Calculated properties

formula; system; theory; shortest bond from adsorbate H to surface Ru [Å]
hydrogen atom bound to the bare ruthenium(10-10) surface; 1.09/nm² coverage; rev-vdW-DF2; 1.87